First-principles data

Sn<sub>3</sub>PtCa (space group I4mm, no. 107)
functional: r2SCAN meta-GGA
mean net atomic charge of Ca from Bader analysis: 1.46 e
mean net atomic charge of Pt from Bader analysis: -1.43 e
mean net atomic charge of Sn from Bader analysis: -0.01 e

Y5Mn2C7 (space group Cmmm)
functional: r2SCAN meta-GGA
44 component of the elastic stiffness tensor in Voigt notation: 106 GPa
55 component of the elastic stiffness tensor in Voigt notation: 28.3 GPa
66 component of the elastic stiffness tensor in Voigt notation: 44.1 GPa

OsVLiSi (space group F-43m, no. 216)
functional: r2SCAN meta-GGA
convex hull distance ΔE<sub>hull</sub>: 0.0 meV per atom
crystal binding energy relative to isolated atoms: 5.28 eV/atom
crystal density: 9.18 g/cm³
formation energy with SOC: -0.514 eV/atom

NiS<sub>2</sub>O<sub>6</sub>F<sub>2</sub> (space group P-3, no. 147)
functional: r2SCAN+U+rVV10
fluorine 2p occupation number per atom: 5.4
occupied F 2p band centre relative to the VBM: -5.07 eV

Ge<sub>2</sub>MoO<sub>6</sub> (space group C2/c, no. 15)
functional: r2SCAN+U shifted to the HSE06 gap
long-wavelength limit of the optical refractive index n<sub>∞</sub>: 1.95
ion-clamped dielectric constant: 3.79
index of refraction at 589 nm: 2.07
static electronic birefringence: 0.132
birefringence (λ = 589 nm): 0.244
direct optical absorption onset E<sub>onset</sub> at 1 μm⁻¹: 2.06 eV

YSeO<sub>3</sub>F (space group P-1, no. 2)
functional: r2SCAN meta-GGA
ratio of bulk modulus to shear modulus: 1.51
longitudinal sound velocity: 4.17 km s⁻¹
transverse sound velocity: 2.48 km s⁻¹
Debye-averaged speed of sound: 2.74 km s⁻¹
Debye temperature: 322 K
κ<sub>L</sub>,min: 0.79 W/m·K

CoY<sub>2</sub>C<sub>4</sub> (space group Ibam, no. 72)
functional: r2SCAN meta-GGA
mean net atomic charge of Y from Bader analysis: 1.89 e
mean net atomic charge of Co from Bader analysis: 0.48 e
mean net atomic charge of C from Bader analysis: -1.06 e

ScNi6Sn6 (space group P6/mmm)
functional: r2SCAN meta-GGA
mean Sc Bader volume: 11.8 Å^3
mean Ni Bader volume: 13.3 Å^3
mean Sn Bader volume: 19.9 Å^3